Simulation summary

## Hf₃VGa₂N₂ [P3m1]
r2SCAN results
V–N nearest-neighbor distance: 2.08 Å
Hf–N nearest-neighbor distance: 2.22 Å
V–Ga nearest-neighbor distance: 2.72 Å
Hf–Ga nearest-neighbor distance: 2.86 Å

## Mg₂Cu₆Ga₅ [Pm3̄]
r2SCAN results
Cu–Ga nearest-neighbor distance: 2.44 Å
Mg–Cu nearest-neighbor distance: 2.82 Å

## La2ScMg [Imm2]
r2SCAN results
Sc–Mg nearest-neighbor distance: 3.07 Å
La–Mg nearest-neighbor distance: 3.43 Å

## Ba₂MgAg₃As₄ [P4̄m2]
r2SCAN results
Ag–As nearest-neighbor distance: 2.67 Å
Mg–As nearest-neighbor distance: 2.76 Å
Ba–Ag nearest-neighbor distance: 3.52 Å

## Zr₃Pd₂Zn₄ [Cccm]
r2SCAN results
minimum Zn–Zn interatomic distance: 2.52 Å
Pd–Zn nearest-neighbor distance: 2.60 Å
minimum Zr–Zr interatomic distance: 2.83 Å

## BaCa₂PtO₅ [Immm]
r2SCAN results
Pt–O nearest-neighbor distance: 1.96 Å
Ca–O nearest-neighbor distance: 2.28 Å
Ba–O nearest-neighbor distance: 2.90 Å

## CsGaSbH [P3m1]
r2SCAN+rVV10 results
Ga–H nearest-neighbor distance: 1.62 Å
Ga–Sb nearest-neighbor distance: 2.69 Å
Cs–H nearest-neighbor distance: 2.80 Å

## La₆NiSn₂ [Fm3̄m]
r2SCAN results
La–Ni nearest-neighbor distance: 2.66 Å
La–Sn nearest-neighbor distance: 3.67 Å

## ordered W₀.₂₅Mo₀.₇₅TeS [P6̄m2]
r2SCAN+rVV10 results
Mo–S nearest-neighbor distance: 2.45 Å
W–S nearest-neighbor distance: 2.45 Å
Mo–Te nearest-neighbor distance: 2.69 Å

## Fr₂NpCl₆ [P3̄m1]
r2SCAN+rVV10 results
Np–Cl nearest-neighbor distance: 2.61 Å
Fr–Cl nearest-neighbor distance: 3.68 Å

## KRuCl₄ [P1̄]
r2SCAN+rVV10 results
Ru–Cl nearest-neighbor distance: 2.34 Å
K–Cl nearest-neighbor distance: 3.10 Å

## ZrSnSe4 [P2/m]
r2SCAN+rVV10 results
Sn–Se nearest-neighbor distance: 2.69 Å
Zr–Se nearest-neighbor distance: 2.69 Å

## Rb₃Mn₂Cl₉ [C2/c]
r2SCAN+U+rVV10 results
Mn–Cl nearest-neighbor distance: 2.27 Å
Rb–Cl nearest-neighbor distance: 3.34 Å

## Pd4InSn [C2/m]
r2SCAN results
Pd–In nearest-neighbor distance: 2.77 Å
Pd–Sn nearest-neighbor distance: 2.77 Å

## Rb₃Co₂F₉ [C2]
r2SCAN+U results
Co–F nearest-neighbor distance: 1.83 Å
Rb–F nearest-neighbor distance: 2.83 Å

## FrK₂Ag₃Sb₂ [R3̄m]
r2SCAN+rVV10 results
Ag–Sb nearest-neighbor distance: 2.71 Å
K–Sb nearest-neighbor distance: 3.60 Å
Fr–Sb nearest-neighbor distance: 4.03 Å

## ordered Na₁.₅Li₀.₅ThS₃ [C2/m]
r2SCAN results
Th–S nearest-neighbor distance: 2.78 Å
Li–S nearest-neighbor distance: 2.86 Å
Na–S nearest-neighbor distance: 2.89 Å

## CaBi2TcO6 [P21/c]
r2SCAN results
Tc–O nearest-neighbor distance: 2.03 Å
Bi–O nearest-neighbor distance: 2.18 Å
Ca–O nearest-neighbor distance: 2.33 Å

## Rb₄AuBr₇ [C2/m]
r2SCAN+rVV10 results
Au–Br nearest-neighbor distance: 2.44 Å
minimum Br–Br interatomic distance: 2.77 Å
Rb–Br nearest-neighbor distance: 3.29 Å

## Ba₂Sr₃As₄ [P2₁/c]
r2SCAN+rVV10 results
minimum As–As interatomic distance: 2.55 Å
Sr–As nearest-neighbor distance: 3.06 Å
Ba–As nearest-neighbor distance: 3.23 Å

## V₅Mo₃ [Cmmm]
r2SCAN results
V–Mo nearest-neighbor distance: 2.58 Å
minimum V–V interatomic distance: 2.61 Å

## CaMgCuGa [C2/m]
r2SCAN results
Cu–Ga nearest-neighbor distance: 2.50 Å
Mg–Cu nearest-neighbor distance: 2.64 Å
Ca–Cu nearest-neighbor distance: 2.92 Å

## Na₄Sc₃PaSe₈ [R3̄m]
r2SCAN results
Sc–Se nearest-neighbor distance: 2.76 Å
Pa–Se nearest-neighbor distance: 2.86 Å
Na–Se nearest-neighbor distance: 2.92 Å

## ordered Cs₁.₅Na₀.₅HgF₄ [P3̄m1]
r2SCAN results
Hg–F nearest-neighbor distance: 2.08 Å
Na–F nearest-neighbor distance: 2.30 Å
Cs–F nearest-neighbor distance: 2.82 Å

## KBaSeBr [P4/mmm]
r2SCAN+rVV10 results
Ba–Se nearest-neighbor distance: 3.27 Å
K–Br nearest-neighbor distance: 3.27 Å

## CaB₅O₈(OH)·H₂O [P2₁/c]
r2SCAN+rVV10 results
H–O nearest-neighbor distance: 0.96 Å
B–O nearest-neighbor distance: 1.34 Å
Ca–O nearest-neighbor distance: 2.36 Å

## ordered Ba₀.₅Ca₀.₅I₂ [P2/m]
r2SCAN+rVV10 results
Ca–I nearest-neighbor distance: 3.15 Å
Ba–I nearest-neighbor distance: 3.42 Å

## Na₂CuHgBr₆ [P1]
r2SCAN+rVV10 results
Cu–Br nearest-neighbor distance: 2.43 Å
Hg–Br nearest-neighbor distance: 2.52 Å
Na–Br nearest-neighbor distance: 2.85 Å

## Cu(O2)F [C2221]
r2SCAN+rVV10 results
minimum O–O interatomic distance: 1.30 Å
Cu–O nearest-neighbor distance: 1.86 Å
Cu–F nearest-neighbor distance: 1.89 Å

## LaAuOTe [P4/nmm]
r2SCAN results
La–O nearest-neighbor distance: 2.41 Å
Au–Te nearest-neighbor distance: 2.90 Å

## Hf₁₁Co₄Al₉ [Cmmm]
r2SCAN results
Hf–Co nearest-neighbor distance: 2.56 Å
Co–Al nearest-neighbor distance: 2.66 Å
minimum Al–Al interatomic distance: 2.71 Å
Hf–Al nearest-neighbor distance: 2.86 Å

## LaNiPdSb₂ [P4/nmm]
r2SCAN results
Ni–Sb nearest-neighbor distance: 2.57 Å
Pd–Sb nearest-neighbor distance: 2.63 Å
La–Ni nearest-neighbor distance: 3.31 Å